Computed values

the reaction Si2H6* → SiH3SiH2* + H* on Si-terminated CoSi2(111) precovered with 5.4 Co per nm², 1.12 nm² cell | rev-vdW-DF2 (remark: this method missed its lab check on clean surfaces' barriers; no saddle was found on the path; a reactant or product has no intact minimum) | maximum energy along the proposed path relative to the separately adsorbed products: 0.67 eV | maximum energy along the proposed reaction path, relative to the gas-phase reactant: -2.66 eV
fluorinated α-phase Al<sub>2</sub>O<sub>3</sub>(0001) with 10.2 F per square nanometre, ligand transfer F* + Zn(CH3)2 → CH3* + ZnF(CH3), which hands CH3 to a top Al atom (originally bonded to 2 O and 2 F), periodic surface cell, 1.37 nm² in area | HSE06-D3(BJ)//r2SCAN+rVV10 (remark: not checked against measurements; the starting site has a lower form) | most strongly bound state energy found, relative to the isolated reactants: -1.29 eV | ΔE<sub>reaction</sub>, most strongly bound state found to noninteracting products: 1.79 eV
isolated Cr adatom on the bare TiC(100) surface | RPBE (remark: the same calculation in r2SCAN+rVV10 missed its lab check on barriers) | activation energy for adatom hopping along the easiest direction: 0.157 eV
N in place of O with additional H near the interface of amorphous SiO<sub>2</sub> atop amorphous InGaZnO<sub>4</sub> in model 2, 6.4 Å deep in a-InGaZnO<sub>4</sub>, measured from interface 1 | HISS (remark: one site in one model; includes a wider rearrangement of the stack; an unsure charge correction; the defect moves or rebonds away from this site; its depth differs with its charge; not checked against measurements) | energy released on binding a free H atom, with the defect in charge state +4 both before and after: 2.59 eV
clausthalite (PbSe), bromine substituting for selenium | HSE06 (remark: a further charge may be stable; this method missed its lab check) | maximum stable charge state: 1 e | lower limit of the stable charge states: 0.00 e
amorphous Ga-Zn oxide (Ga:Zn = 2:1), Ga atom (bonded to 5 O; to 4 O without the defect; 3.34 Å from the defect) at an O vacancy (charge 0; the missing O was bonded to 2 Ga and 1 Zn; nearest metals Zn at 1.5 Å, Ga at 1.6 Å, Ga at 1.8 Å, Ga at 3.1 Å and Ga at 3.3 Å) | r2SCAN (remark: not checked against measurements; a learned potential made the glass; with the core hole its sign may differ) | Ga 1s binding energy shift in the initial-state approximation, relative to the Ga mean in the pristine film: -0.39 eV | initial-state Ga 1s core-level shift (CLS) from the same atom's binding energy in the pristine structure: -0.29 eV
h-BN, carbon substituting for nitrogen, total magnetization (μB): 0 for q = +1, 1 for q = 0 | DD-r2SCAN (remark: such values missed their lab check) | PL band width W(0 K) for electron capture by the +1 state: 0.43 eV
amorphous mixed oxide of indium, gallium and zinc in the atomic proportions 2:1:3, O atom (bonded to 1 In, 1 Ga and 1 Zn; 3.43 Å from the defect) at interstitial H (charge +1; as a hydroxyl; nearest metals In at 2.5 Å, In at 2.7 Å, In at 2.8 Å, Zn at 2.9 Å and Zn at 3.1 Å) | LAK on r2SCAN geometries (remark: such values missed their lab check; a learned potential made the glass) | ¹⁷O quadrupole coupling constant (C_Q): 4.23 MHz
AlH(CH<sub>3</sub>)* → Al(CH<sub>3</sub>)* + H* on the Al-terminated D0₂₃ ZrAl<sub>3</sub>(110) surface | harmonic transition-state theory on optB88-vdW//rev-vdW-DF2 (remark: the same calculation in rev-vdW-DF2 missed its lab check on barriers) | base-10 logarithm of the forward reaction rate constant in s⁻¹ at 200 °C: 11.2 | base-10 logarithm of the forward reaction rate constant in s⁻¹ at 300 °C: 11.7 | base-10 logarithm of the forward reaction rate constant in s⁻¹ at 400 °C: 12.0 | log10(k<sub>rev</sub>/s⁻¹) at 300 °C, per site at unit coverages: 12.0
pristine (110) face of RuAl, ordered monolayer of the phosphonic acid C11H23O3P (R-PO(OH)2 → RPO3H* + ½ H2, R = undec-10-enyl), 3.99 molecules/nm², 1 per cell | optB88-vdW on rev-vdW-DF2 geometries (remark: not checked against measurements; r2SCAN+rVV10's magnetism here may be an artefact) | SAM formation energy per molecule vs the unfunctionalized surface and gas-phase precursor (negative if exothermic): -3.22 eV
reaction of GeH<sub>2</sub>(OH)<sub>2</sub> with H<sub>2</sub>O to form GeH(OH)<sub>3</sub> and H<sub>2</sub> in the gas phase | ωB97X-D3(BJ) | length of the first reactant's germanium–hydrogen bond undergoing reaction: 1.53 Å | Mayer's bond order for the reacting germanium-hydrogen bond in the first-listed reactant: 0.94 | Hirshfeld charge of Ge in the first reactant: 0.48 e | reacting H-O bond distance in reactant 2: 0.96 Å | Mayer bond order of the reacting H-O bond in the second reactant: 1.00
amorphous mixed oxide of indium, gallium and zinc in the atomic proportions 3:1:2, Zn atom (with a share of the trapped electrons; neighbours O at 2.05, 2.11, 2.11 and 2.33 Å; nearest metal Ga at 2.41 Å; 5.27 Å from the defect) at interstitial H (charge -1; as a hydroxyl; nearest metals Ga at 2.3 Å, In at 2.6 Å, In at 2.8 Å, In at 2.8 Å and Ga at 3.0 Å) | r2SCAN (remark: not checked against measurements; a learned potential made the glass; it may ionize in a larger cell; metals trap two of the electrons, and in HSE06 such forms are almost never as stable as charge +1; without the cell's charged background, about 0.2 eV higher per unit of positive charge; with the core hole its sign may differ) | Zn 1s binding energy shift in the initial-state approximation, relative to the Zn mean in the pristine film: 0.37 eV | initial-state Zn 1s core-level shift (CLS) from the same atom's binding energy in the pristine structure: 0.22 eV
Hf<sub>0.75</sub>Zr<sub>0.25</sub>O<sub>2</sub> (polar orthorhombic Pca2₁) doped with Sc on 6.25% of the cation sublattice and charge-balanced by vacancies on 1.56% of O sites, σ = 0, Hf<sub>23</sub>Zr<sub>7</sub>Sc<sub>2</sub>O<sub>63</sub> SQS (one configuration), homogeneous P reversal through P4_2/nmc | LDA (remark: the same calculation in r2SCAN+rVV10 missed its lab check; real films switch at far lower fields) | intrinsic E<sub>c</sub> from the steepest slope of the path (forward): 12.6 MV/cm | intrinsic coercive field from the maximum slope of the switching path, backward: 12.7 MV/cm
cubic BAs (F-43m, cubic), phosphorus interstitial defect, 1E20 defects/cc, defect charge +1, free-carrier scattering off | HSE06 (partly with r2SCAN force constants) + T-matrix and Boltzmann transport (remark: the same calculation in r2SCAN missed its lab check on dopants that give free carriers; from a small supercell, whose images affect the defect strongly) | defect contribution to the mean phonon scattering rate at 1.5 THz: 38 ns⁻¹ | defect contribution to the mean phonon scattering rate at 2 THz: 350 ns⁻¹ | defect contribution to the mean phonon scattering rate at 3 THz: 51 ns⁻¹ | defect contribution to the mean phonon scattering rate at 4 THz: 91 ns⁻¹ | defect contribution to the mean phonon scattering rate at 6 THz: 85 ns⁻¹ | defect contribution to the mean phonon scattering rate at 8 THz: 76 ns⁻¹
a-InZnO (In:Zn = 1:3), O atom (of a hydroxyl; neighbours Zn at 1.99 Å (which has 4 O), In at 2.22 Å (4 O), Zn at 2.42 Å (5 O); H at 0.978 Å; 0.98 Å from the defect) at interstitial H (charge -1; as a hydroxyl; nearest metals Zn at 2.5 Å, In at 2.5 Å, Zn at 2.6 Å, In at 2.7 Å and Zn at 2.7 Å) | HSE06 on r2SCAN geometries (remark: such values missed their lab check; a learned potential made the glass; it may ionize in a larger cell; metals trap two of the electrons, and in HSE06 such forms are almost never as stable as charge +1) | ¹⁷O quadrupole coupling constant (C_Q): -5.02 MHz | quadrupole asymmetry parameter η: 0.70
InGaZnO<sub>4</sub> (amorphous, low density, 5.24 g/cm³), In atom (bonded to 5 O; 2.65 Å from the defect) at an O vacancy with one H 2.8 Å away (charge -1; as H on metal; the missing O was bonded to 2 Ga and 2 Zn; the metals nearest to the vacant site are Ga at 1.5 Å, Ga at 1.6 Å, Zn at 2.5 Å, Zn at 2.8 Å and Ga at 3.6 Å) | LAK on r2SCAN geometries (remark: such values missed their lab check, which had only other elements; a learned potential made the glass; metals trap two of the electrons, and in HSE06 such forms are almost never as stable as charge +1) | indium-115 quadrupolar coupling C_Q: 216 MHz
gaseous Ru(allyl), name: (allyl)ruthenium | G0W0@ωB97X-D3(BJ)//ωB97X-D3(BJ) (remark: not checked against measurements) | E<sub>B</sub> of occupied level 13 (numbered from the HOMO, degenerate levels grouped): 15.7 eV | E<sub>B</sub> of occupied level 14 (numbered from the HOMO, degenerate levels grouped): 18.1 eV | E<sub>B</sub> of occupied level 15 (numbered from the HOMO, degenerate levels grouped): 21.1 eV | E<sub>B</sub> of occupied level 16 (numbered from the HOMO, degenerate levels grouped): 24.3 eV
exit-channel complex of the gas-phase WOF<sub>4</sub> + SiH<sub>2</sub>I<sub>2</sub> → WOF<sub>3</sub>I + SiH<sub>2</sub>FI ligand exchange, S = 0 | ωB97X-D3(BJ) | ΔS with respect to the free reactants at 298 K and 1 bar: -152.2 J/(mol K) | Hirshfeld group charge Q of the atoms originating from the first reactant: -0.13 e
monoclinic ZrO<sub>2</sub> (P2<sub>1</sub>/c, monoclinic), scandium substituting for zirconium paired with tantalum substituting for zirconium, charge -1, spin 1/2, about C1 symmetry, nucleus: Ta with 7 O at 2.02 to 2.24 Å, part of the defect and with the most spin | r2SCAN on HSE06 geometries | net spin within the atom's Voronoi cell: 0.587 electrons
tetragonal Ta<sub>4</sub>N<sub>3</sub> (I4/mmm, tetragonal), aluminum substituting for nitrogen, rocksalt superstructure with ordered vacancies, minimum over the inequivalent sites | RPBE on r2SCAN geometries (remark: not checked against measurements) | dissolution energy of Al with bulk Al and N<sub>2</sub> as reference states: 6.81 eV
dissociative ionization of gaseous PH<sub>2</sub>(NiPr<sub>2</sub>) by electron impact to give PH<sub>2</sub>, rearranged NiPr<sub>2</sub>⁺ and 2 outgoing electrons | PBE0-D3(BJ)//ωB97X-D3(BJ) (remark: not checked against measurements) | thermochemical threshold E<sub>th</sub>(0 K): 7.26 eV
amorphous In-Ga-Zn oxide (In:Ga:Zn = 1:1:4), O atom (bonded to 2 In and 2 Zn at 2.04 to 2.22 Å), defect-free, quenched sample 5 | r2SCAN with semicore states (remark: such values missed their lab check; a learned potential made the glass) | ¹⁷O quadrupole coupling constant (C_Q): -2.73 MHz
bulk HfF4 (C2/c), etch reaction HfF4(s) + 2 N2H4(g) → HfF4(N2H4)2(g) | RPBE//r2SCAN+rVV10 (remark: only r2SCAN+rVV10 has a lab check's verdict) | total reaction energy per atom removed: -0.84 eV
gas-phase dissociation VEt3(OH)⁺ → VEt2(OH)⁺ (rearranged) + C2H5 | ωB97M-V//ωB97X-D3(BJ) (remark: not checked against measurements) | dissociation energy at 0 K: 1.61 eV